Relaxed structures from a DFT study of Ir on Si's site in SiC (P63mc); 4H polytype, on the hexagonal site of Si

They can include metastable forms, forms that only their symmetry keeps from distorting, and reference structures, such as a clean host or a free molecule. Many lattices were held, and may come from another functional. Learned potentials proposed many of the starting structures, and made any amorphous part.

A supercell with the defect (80 C, 1 Ir and 79 Si atoms, net moment 1 μB), relaxed in HSE06:
160
Lattice="-6.1558 10.6622 0 7.6948 -2.6655 -10.0772 -12.3116 -5.3311 0" pbc="T T T"
Si -3.078 -5.334 -10.075
Si -4.618 -2.665 -10.075
C 1.528 2.574 -8.255
C -0.085 5.368 -8.257
C -6.156 -5.33 -8.186
C -3.078 -5.331 -8.185
C -7.694 -2.665 -8.183
C -4.617 -2.665 -8.185
C -1.54 -2.668 -8.187
C 1.538 -2.667 -8.188
C 4.608 -2.66 -8.193
C -9.155 0.047 -8.224
C -6.142 0.005 -8.189
C -3.074 0 -8.187
C -0.002 -0.012 -8.191
C 3.077 -0.01 -8.193
C -10.771 2.667 -8.184
C -7.684 2.675 -8.189
C -4.616 2.667 -8.189
C -1.543 2.663 -8.19
C -6.156 5.332 -8.188
C -3.091 5.334 -8.193
Si -4.618 -6.218 -7.556
Si -6.155 -3.556 -7.556
Si -3.079 -3.556 -7.558
Si -0.001 -3.555 -7.559
Si -4.61 -0.889 -7.557
Si -1.541 -0.895 -7.558
Si 1.537 -0.893 -7.558
Si 4.618 -0.887 -7.556
Si -6.153 1.779 -7.556
Si -3.08 1.775 -7.559
Si -0.021 1.755 -7.554
Si -7.694 4.447 -7.557
Si -4.624 4.442 -7.559
Si -1.569 4.436 -7.557
Ir 1.53 4.436 -7.559
Si -3.082 7.108 -7.558
Si -0.005 7.126 -7.55
Si -7.67 -0.89 -7.544
Si -9.223 1.801 -7.545
Si 3.09 1.764 -7.549
C -7.697 -6.222 -5.662
C -9.237 -3.555 -5.657
C -6.16 -3.556 -5.662
C -3.081 -3.556 -5.664
C -7.693 -0.887 -5.653
C -4.617 -0.889 -5.663
C -1.54 -0.89 -5.664
C 1.537 -0.89 -5.664
C -12.313 1.774 -5.658
C -9.233 1.777 -5.655
C -6.156 1.777 -5.662
C -3.077 1.778 -5.665
C 0.001 1.778 -5.66
C -10.777 4.439 -5.662
C -7.697 4.442 -5.663
C -4.618 4.442 -5.665
C -1.537 4.443 -5.662
C -6.158 7.107 -5.665
C -3.079 7.106 -5.664
C -10.756 -0.88 -5.504
Si -6.158 -5.332 -5.038
Si -10.769 -2.67 -5.009
Si -7.696 -2.664 -5.034
Si -4.62 -2.667 -5.043
Si -1.541 -2.667 -5.044
Si -12.313 0.005 -5.01
Si -9.221 0.007 -5.002
Si -6.154 0.001 -5.036
Si -3.077 0.002 -5.043
Si 0 0 -5.04
Si 3.076 -0.001 -5.039
Si -10.772 2.663 -5.034
Si -7.694 2.666 -5.038
Si -4.615 2.666 -5.042
Si -1.538 2.667 -5.036
Si -9.237 5.329 -5.042
Si -6.156 5.331 -5.043
Si -3.077 5.331 -5.04
Si -4.618 7.996 -5.043
Si -1.54 7.995 -5.039
C -9.234 -5.329 -3.15
C -4.621 -2.666 -3.155
C -3.077 0.004 -3.156
C 0 0.001 -3.151
C -13.849 2.665 -3.15
C -7.694 2.665 -3.151
C -4.613 2.665 -3.155
C -9.237 5.329 -3.155
C -6.156 5.33 -3.156
C -3.077 5.331 -3.151
C -7.697 7.997 -3.156
C -4.615 7.998 -3.154
C -10.773 -2.677 -3.123
C -7.696 -2.665 -3.146
C -12.321 0.006 -3.124
C -9.219 0.008 -3.118
C -6.153 0.002 -3.147
C -10.772 2.665 -3.146
C -1.538 2.667 -3.146
C -12.312 5.331 -3.149
Si -10.772 -4.449 -2.509
Si -7.694 -4.441 -2.519
Si -12.311 -1.777 -2.51
Si -9.232 -1.775 -2.51
Si -6.155 -1.775 -2.52
Si -3.083 -1.773 -2.534
Si -13.855 0.893 -2.509
Si -10.77 0.89 -2.51
Si -7.686 0.894 -2.506
Si -4.614 0.89 -2.522
Si -1.537 0.889 -2.52
Si -6.154 3.55 -2.531
Si -15.384 3.557 -2.527
Si -12.31 3.555 -2.519
Si -9.232 3.554 -2.52
Si -3.077 3.556 -2.52
Si -10.772 6.22 -2.522
Si -7.698 6.218 -2.532
Si -4.615 6.219 -2.528
Si -6.156 8.887 -2.529
C -10.771 -4.448 -0.614
C -12.312 -1.777 -0.615
C -9.233 -1.778 -0.616
C -6.157 -1.776 -0.624
C -13.854 0.891 -0.614
C -10.772 0.889 -0.616
C -7.689 0.89 -0.615
C -4.615 0.889 -0.627
C -1.537 0.888 -0.623
C -6.153 3.543 -0.645
C -15.38 3.558 -0.638
C -12.308 3.554 -0.623
C -9.231 3.554 -0.623
C -3.077 3.556 -0.622
C -13.848 6.221 -0.623
C -10.771 6.22 -0.625
C -7.701 6.215 -0.642
C -4.615 6.217 -0.635
C -9.245 8.892 -0.648
C -6.158 8.888 -0.636
Si -7.695 -2.666 -0.001
Si -9.232 -0.001 0.001
Si -6.153 0 -0.001
Si -3.079 -0.002 -0.01
Si -13.85 2.667 -0.002
Si -10.771 2.665 0
Si -7.691 2.666 -0.005
Si -4.619 2.665 -0.01
Si -1.54 2.664 0
Si -15.387 5.329 -0.002
Si -12.311 5.331 -0.003
Si -9.233 5.331 -0.006
Si -6.162 5.327 -0.039
Si -3.082 5.332 0.001
Si -10.773 7.998 -0.009
Si -7.702 7.993 -0.041
Si -4.618 7.996 -0.028
Si -6.156 10.658 0
